DFT results

reaction MoH2Cp2* → MoH2(Cp)* + (Cp)* on Mo(321) precovered with 6.6 CO per nm², A = 1.67 nm² by harmonic transition-state theory on rev-vdW-DF2 (remark: this method missed its lab check on clean surfaces' barriers; the barrier may be too high, as the path starts above the reactants' lowest state; may be too fast, as any rise to the separated fragments isn't counted) → log10 of the reaction probability per collision from the gas (300 °C, if the layer doesn't block it) 0.0
reaction Ru(C6H6)(chd)* → Ru(C6H6)* + chd* on Ru(10-15) precovered with 5.9 NH per nm², 1.69 nm² cell, chd: 1,3-cyclohexadiene by harmonic transition-state theory on RPBE//rev-vdW-DF2 (remark: the barrier may be far too high, as the path may not begin at the reactant's lowest pose; the layer rearranges into a higher form than its reference, and a lower one may exist; the search may have missed a lower arrangement of the layer; DFT didn't follow the whole path; may be too fast, as any rise to the separated fragments isn't counted) → log10 of the reaction probability per collision from the gas (300 °C, if the layer doesn't block it) -23.6
reaction Rh(acac)(cod)* → Rh(cyclo[CCH2CH2CHCHCH2CH2CH])(acac)* + H* on Rh(211) precovered with 7.9 NH per nm², 1.78 nm² cell, acac: acetylacetonate, cod: 1,5-cyclooctadiene by harmonic transition-state theory on optB88-vdW//rev-vdW-DF2 (remark: the same calculation in rev-vdW-DF2 missed its lab check on clean surfaces' barriers; the surface itself rearranges; the layer rearranges into a higher form than its reference, and a lower one may exist; any barrier to entering the layer is left out; may be too fast, as any rise to the separated fragments isn't counted) → log10 of the reaction probability per collision from the gas (300 °C, if the layer doesn't block it) -2.7
SiH3CH3* dissociation into SiH2CH3* and H* on the Si-terminated (112) surface of tetragonal MoSi2 with 5.6 preadsorbed I atoms per nm², A = 1.24 nm² by harmonic transition-state theory on rev-vdW-DF2 (remark: this method missed its lab check on clean surfaces' barriers; the barrier may be far too high, as the path may not begin at the reactant's lowest pose; the surface itself rearranges; the layer rearranges into a higher form than its reference, and a lower one may exist; the search may have missed a lower arrangement of the layer) → log10 of the reaction probability per collision from the gas (300 °C, if the layer doesn't block it) -9.7
CH3OH(ads) → CH3O(ads) + H(ads) on acetylacetonate-covered Ir(211) (1.6 ligands/nm²), 1.82 nm² cell, acac: acetylacetonate by harmonic transition-state theory on RPBE//rev-vdW-DF2 (remark: the layer has a lower arrangement that the search missed; the barrier may be too high, as the path starts above the reactants' lowest state; the search may have missed a lower arrangement of the layer; any barrier to entering the layer is left out) → log10 of the reaction probability per collision from the gas (300 °C, if the layer doesn't block it) -5.6